Simulation summary

DFT-PBEsol gives SrCaGe4O10 (P1, No. 1) a density of 5.109 g/cm³, a mean distance to the nearest neighbour of 1.856 Å, a lattice constant c of 6.919 Å and a mean distance from Sr to its 8 nearest neighbours of 2.584 Å.
r2SCAN+D3(BJ) gives HfZrSe4 (hafnium zirconium selenide) (P2/m, No. 10) a density of 6.242 g/cm³, a mean distance to the nearest neighbour of 2.668 Å, a mean distance from Zr to its 6 nearest neighbours of 2.688 Å and a mean distance from Hf to its 6 nearest neighbours of 2.665 Å.
DFT (r2SCAN) predicts that Co2Ga3Sn (Fmm2) has a density of 7.970 g/cm³, a mean distance to the nearest neighbour of 2.479 Å, a lattice constant a of 5.242 Å, a lattice constant b of 8.700 Å, a lattice constant c of 8.147 Å and a mean distance from Sn to its 15 nearest neighbours of 3.034 Å.
DFT (r2SCAN) predicts that Mn4AlGa3Ge4 (manganese aluminum gallium germanide) (I4mm, No. 107) has a density of 6.855 g/cm³, a mean distance to the nearest neighbour of 2.510 Å, a lattice constant a of 5.525 Å, a lattice constant c of 11.85 Å, a mean distance from Ga to its 9 nearest neighbours of 2.675 Å and a mean distance from Al to its 9 nearest neighbours of 2.672 Å.
DFT (r2SCAN) predicts that HfZr3W4Ag4 intermetallic (I4mm, No. 107) has a density of 12.33 g/cm³, a mean distance to the nearest neighbour of 2.824 Å, a lattice constant a of 4.674 Å, a lattice constant c of 19.96 Å, a mean distance from Hf to its 14 nearest neighbours of 3.066 Å and a mean distance from Zr to its 14 nearest neighbours of 3.075 Å.
DFT (r2SCAN) gives Mn4Rh4CoIr3Si4 (P-43m, No. 215) a density of 11.00 g/cm³, a mean distance to the nearest neighbour of 2.537 Å, a lattice constant a of 5.927 Å, a mean distance from Co to its 8 nearest neighbours of 2.521 Å and a mean distance from Ir to its 8 nearest neighbours of 2.582 Å.
DFT (r2SCAN) gives Ni9Pb2Ge (nickel lead germanide) (P-3m1, No. 164) a density of 11.16 g/cm³, a mean distance to the nearest neighbour of 2.521 Å, a lattice constant a of 5.229 Å, a lattice constant c of 6.382 Å, a mean distance from Ge to its 12 nearest neighbours of 2.551 Å and a mean distance from Pb to its 12 nearest neighbours of 2.645 Å.
hybrid DFT (HSE06) predicts that Cd2Hg2Te3S (P1, No. 1) has a density of 6.601 g/cm³, a mean distance to the nearest neighbour of 2.678 Å, a mean distance from S to its 4 nearest neighbours of 2.595 Å and a mean distance from Te to its 4 nearest neighbours of 2.834 Å.
DFT (r2SCAN) gives LaY2Mn4Sn4 intermetallic (Immm, No. 71) a density of 6.488 g/cm³, a mean distance to the nearest neighbour of 2.899 Å, a lattice constant a of 4.498 Å, a lattice constant b of 7.670 Å, a lattice constant c of 15.00 Å and a mean distance from La to its 6 nearest neighbours of 3.286 Å.
DFT (r2SCAN) gives Y2LuNi3In3 intermetallic (Amm2, No. 38) a density of 8.174 g/cm³, a mean distance to the nearest neighbour of 2.766 Å, a lattice constant a of 3.736 Å, a lattice constant b of 12.81 Å, a lattice constant c of 7.413 Å and a mean distance from Y to its 11 nearest neighbours of 3.091 Å.
DFT (r2SCAN) gives Pd3CuAu4 intermetallic (Cmmm, No. 65) a density of 15.33 g/cm³, a mean distance to the nearest neighbour of 2.783 Å, a lattice constant a of 7.830 Å, a lattice constant b of 8.067 Å, a lattice constant c of 4.015 Å and a mean distance from Cu to its 12 nearest neighbours of 2.805 Å.
DFT (r2SCAN) gives YLu3S4Te2 (C2, No. 5) a density of 5.760 g/cm³, a mean distance to the nearest neighbour of 2.739 Å, a lattice constant a of 6.698 Å, a lattice constant b of 13.23 Å, a lattice constant c of 6.695 Å and a β of the conventional cell of 104.3 °.
DFT-PBEsol gives Fe4CoSb4 (I4/m) a density of 8.261 g/cm³, a mean distance to the nearest neighbour of 2.492 Å, a lattice constant a of 9.045 Å, a lattice constant c of 3.780 Å, a mean distance from Fe to its 9 nearest neighbours of 2.559 Å and a mean distance from Co to its 9 nearest neighbours of 2.547 Å.
DFT-PBEsol predicts that Fe4Se3S3 (R32) has a density of 6.356 g/cm³, a mean distance to the nearest neighbour of 2.234 Å, a lattice constant a of 5.791 Å, a lattice constant c of 15.02 Å, a mean distance from Se to its 4 nearest neighbours of 2.392 Å and a mean distance from S to its 4 nearest neighbours of 2.200 Å.
DFT (r2SCAN) gives V4AlGa intermetallic (Cmmm, No. 65) a density of 5.991 g/cm³, a mean distance to the nearest neighbour of 2.565 Å, a mean distance from Ga to its 10 nearest neighbours of 2.703 Å and a mean distance from Al to its 10 nearest neighbours of 2.702 Å.
DFT-PBEsol predicts that tripotassium phosphide (P63/mmc, No. 194) has a density of 1.795 g/cm³, a mean distance to the nearest neighbour of 3.269 Å, a lattice constant a of 5.636 Å, a lattice constant c of 9.970 Å and a mean distance from K to its 9 nearest neighbours of 3.565 Å. As measured, K3P (P63/mmc) has a = 5.691, c = 10.05 Å (Na3As type).
hybrid DFT (HSE06) gives Cs2CuAs (cesium copper arsenide) (Cmcm, No. 63) a density of 4.728 g/cm³, a mean distance to the nearest neighbour of 2.993 Å, a lattice constant a of 11.27 Å, a lattice constant b of 7.741 Å, a lattice constant c of 6.510 Å and a mean distance from Cu to its 2 nearest neighbours of 2.347 Å.
DFT-PBEsol gives V8Cr3W (C2/m) a density of 8.154 g/cm³, a mean distance to the nearest neighbour of 2.492 Å, a lattice constant a of 8.466 Å, a lattice constant b of 5.863 Å, a lattice constant c of 6.485 Å and a β of the conventional cell of 109.0 °.
DFT (r2SCAN) gives BaAu2AlSn intermetallic (P4/nmm, No. 129) a density of 9.207 g/cm³, a mean distance to the nearest neighbour of 2.845 Å and a mean distance from Ba to its 17 nearest neighbours of 3.613 Å.
DFT (r2SCAN) predicts that Nb3W6TaMo2 intermetallic (Immm, No. 71) has a density of 14.78 g/cm³, a mean distance to the nearest neighbour of 2.759 Å, a lattice constant a of 4.521 Å, a lattice constant b of 9.085 Å, a lattice constant c of 9.599 Å and a mean distance from Mo to its 8 nearest neighbours of 2.760 Å.
DFT (r2SCAN) gives Ti8Mo4Ni3Rh (Pm-3m) a density of 7.443 g/cm³, a mean distance to the nearest neighbour of 2.664 Å, a lattice constant a of 6.156 Å, a mean distance from Ni to its 8 nearest neighbours of 2.664 Å and a mean distance from Rh to its 8 nearest neighbours of 2.669 Å.
DFT (r2SCAN) predicts that In3GaAl2As2Sb4 (P1, No. 1) has a density of 5.130 g/cm³, a mean distance to the nearest neighbour of 2.577 Å, a lattice constant a of 7.573 Å, a lattice constant b of 7.588 Å, a lattice constant c of 7.602 Å and a mean distance from Ga to its 4 nearest neighbours of 2.621 Å.
HSE06+D3 gives Te4O6ClF3 (P1, No. 1) a density of 4.947 g/cm³, a mean distance to the nearest neighbour of 1.929 Å, a lattice constant a of 5.222 Å, a lattice constant b of 6.594 Å, a lattice constant c of 7.237 Å and a mean distance from F to its nearest neighbour of 1.949 Å.
rev-vdW-DF2 predicts that HfSn2S2Te4 (Cm, No. 8) has a density of 6.292 g/cm³, a mean distance to the nearest neighbour of 2.748 Å, a lattice constant a of 13.63 Å, a lattice constant b of 3.884 Å, a lattice constant c of 10.09 Å and a β of the conventional cell of 101.8 °.